First-principles data

| Formula | Symmetry | System | Functional | Result |
|---|---|---|---|---|
| MgS4ScTi | Imma, no. 74 | double counting: fixed, bands: r2scan, kelvin: 600 | r²SCAN+DMFT at 600 K with a fixed double counting | percentage of magnetic-ion-derived states at the poorer edge of the DMFT gap E_g, reported as 0 if E_g is zero or set by a wide band 0.00 % |
| Cu2AuGe | Pmma | - | r2SCAN meta-GGA | V/N 16 Å^3/atom |